{"formula": "alpha-Bi₂Sn₂O₇", "sg": "Cc, no. 9", "xc": "r2SCAN meta-GGA", "conduction-band effective mass [m0]": 0.44}
{"formula": "Sc₈Ga₂Si", "sg": "C2/m, no. 12", "xc": "r2SCAN meta-GGA", "Curie point T_c [K]": 86, "T_ord (mean field) [K]": 184, "Weiss temperature θ_W [K]": 184, "total magnon bandwidth W_mag [meV]": 159}
{"formula": "RbSrBeBr₅", "sg": "C2/c, no. 15", "xc": "HSE06 hybrid DFT", "calculated direct gap E_g^dir [eV]": 5.73, "calculated fundamental gap including spin–orbit effects [eV]": 5.63}
{"formula": "V₅As₃", "sg": "I4/mcm, no. 140", "xc": "r2SCAN meta-GGA", "intraband plasma frequency [eV]": 1.76, "Fermi velocity v_F (rms) [×10⁵ m/s]": 1.59, "ρ·λ [×10⁻¹⁶ Ω m²]": 27.5, "ω_p,min [eV]": 1.49, "maximum plasma frequency [eV]": 2.20, "ρλ product along the best axis [×10⁻¹⁶ Ω m²]": 18.3}
{"formula": "KVCl₂F", "sg": "P4/mmm, no. 123", "xc": "r2SCAN+U shifted to the HSE06 gap", "refractive index for 589 nm light polarised normal to the c axis": 1.72, "RI at 589 nm (along c)": 1.63}
{"formula": "Li₃At₂Cl", "sg": "Imm2, no. 44", "xc": "r2SCAN shifted to the HSE06 gap+SOC", "a-axis refractive index at 589 nm": 1.95, "refractive index n_b at 589 nm": 1.95, "RI at 589 nm (along c)": 1.96}
{"formula": "RbCoVCl₆", "sg": "C2, no. 5", "xc": "HSE06 hybrid DFT", "calculated direct gap E_g^dir [eV]": 3.03}
{"formula": "NdP₃O₉·3H₂O", "sg": "P6̄, no. 174", "xc": "r2SCAN meta-GGA", "closest H–O contact distance [angstrom]": 0.97, "closest P–O contact distance [angstrom]": 1.49, "closest Nd–O contact distance [angstrom]": 2.48}